When the (001) surface of monoclinic Al4GeO8 (C2/m, #12) (slab thickness = 22.7 Å) is calculated with DFT-PBE, the calculated Eg (direct) is 2.098 eV.